Fm-3m Cu(100) with a P63/mmc MnAs(10-10) overlayer was studied in r2SCAN+rVV10, where its work of separation equals 2.01 J/m², its shortest distance across equals 2.29 Å and its contact potential equals 0.297 eV.
Within r2SCAN+rVV10, Rh(001)/ZnTiO3(0001) (ilmenite structure) (remark: this method failed a lab check: a work of adhesion's change between two substrates) is found to have a work of separation of 1.41 J/m², a work of adhesion (at most twice the metal's surface energy) of 1.41 J/m² and a contact angle of 123 degrees.
P-1 HfZrO4(110) [baddeleyite (110)] with a Cmc21 Cs2Se3(110) overlayer was studied in r2SCAN+rVV10, where its work of separation equals 0.535 J/m², its shortest distance across equals 2.75 Å and its interface dipole equals -0.660 eV.
Within r2SCAN+rVV10, Imma BaAg2(011) with a P-6m2 LiPd(10-10) overlayer is found to have a work of separation of 1.95 J/m², a shortest distance across of 2.60 Å and a contact potential of 2.21 eV.
C2/m MgV2O6(201) with a Fm-3m NbN(100) overlayer was studied in r2SCAN+rVV10 (remark: this method failed a lab check: work of separation), where its work of separation equals 1.32 J/m².
Within r2SCAN+rVV10, P42/mnm MgSb2O6(100) with a R32 Ni3Se2(10-11) overlayer (remark: this method failed a lab check: work of separation) is found to have a work of separation of 0.675 J/m².
Within r2SCAN+rVV10, R-3c Al2O3(0001) with a Fm-3m Rb2Se(111) overlayer is found to have a work of separation of 0.832 J/m², a shortest distance across of 2.48 Å and an interface dipole of -2.18 eV.
Within r2SCAN+rVV10, Sb(0001) on ZrO2(001) (baddeleyite structure) (remark: this method failed a lab check: a work of adhesion's change between two substrates) is found to have a work of separation of 0.450 J/m² and a work of adhesion (at most twice the metal's surface energy) of 0.447 J/m².
Within r2SCAN+rVV10, P4/nbm BaAl2Te4(100) with a Fm-3m CaO(100) overlayer is found to have a work of separation of 0.238 J/m², a shortest distance across of 3.33 Å and an interface dipole of -0.118 eV.
Within r2SCAN+rVV10, Imm2 Cu2GeTe3(010) on Fd-3m MgSc2S4(110) (remark: this method failed a lab check: work of separation) is found to have a work of separation of 0.527 J/m².
Within r2SCAN+rVV10, P63/mmc V2GaC(0001) with a Cmcm YSi(010) overlayer is found to have a work of separation of 2.61 J/m², a shortest distance across of 2.50 Å and a contact potential of -2.41 eV.
I4/mmm Ba2SnO4(001) with a P4/mmm MnPd(001) overlayer was studied in r2SCAN+rVV10 (remark: this method failed a lab check: work of separation), where its work of separation equals 0.668 J/m².
Within r2SCAN+rVV10, Fm-3m SrS(100) with a Fm-3m BaS(100) overlayer is found to have a work of separation of 0.334 J/m², a shortest distance across of 3.37 Å and an interface dipole of -0.0539 eV.
Within r2SCAN+rVV10, P42/mnm CrO2(110) with a Fm-3m TiN(100) overlayer is found to have a work of separation of 2.88 J/m², a shortest distance across of 1.77 Å and a contact potential of -3.19 eV.
P2/c ScTaO4(010) with a Pnma Sr3GeO(010) overlayer was studied in r2SCAN+rVV10, where its work of separation equals 1.30 J/m², its shortest distance across equals 1.96 Å and its interface dipole equals -0.873 eV.
Cmc21 K2S3(100) on Pnma Ca2Si(001) was studied in r2SCAN+rVV10, where its work of separation equals 1.75 J/m², its shortest distance across equals 2.21 Å and its interface dipole equals 1.08 eV.